Calculated properties

| Compound | Space group | Case | Functional | Remark | Result |
|---|---|---|---|---|---|
| 1T-TaS2 | - | In on the Ta site (In_Ta), 1 in 9 | DFT-PBEsol | - | density of states within about 0.4 eV of the Fermi level 0.432 states/eV per atom |
| Ti2O3 | Immm | Zr substituting for Ti, 7.14% Zr | r2SCAN-L | - | density of states within about 0.4 eV of the Fermi level 0.460 states/eV per atom |
| Mg2Y3 | P4/mmm, #123 | neutral Y self-interstitial (Y_i), 40-atom cell | MS0 | - | density of states within about 0.4 eV of the Fermi level 1.074 states/eV per atom |
| ScZrBi | I4/mmm, #139 | neutral Bi-site vacancy (V_Bi), 30-atom cell | BEEF-vdW | - | density of states within about 0.4 eV of the Fermi level 1.093 states/eV per atom |
| BaRhCu2 | R3m, #160 | - | DFT-HSE06 | doubtful: the average over energy may be far from the value at the Fermi level itself, and can even change the other way | density of states within about 0.4 eV of the Fermi level 0.399 states/eV per atom |
| AgSn2Sb3 | Cc | - | DFT (LDA) | - | density of states within about 0.4 eV of the Fermi level 0.173 states/eV per atom |
| Ir2CoGa4 | R-3m, #166 | Ru on the Ir site (Ru_Ir), 1 in 8 | DFT-HSE06 | - | density of states within about 0.4 eV of the Fermi level 0.401 states/eV per atom |
| Co5Pt7 | Cm | Ir substituting for Co (site 4 of 5), 1 in 15 | r2SCAN+rVV10 | - | density of states within about 0.4 eV of the Fermi level 0.826 states/eV per atom; spin polarisation near the Fermi level -40.57 %; net spin moment of the cell 36.24 μB; largest spin moment on one atom 2.271 μB |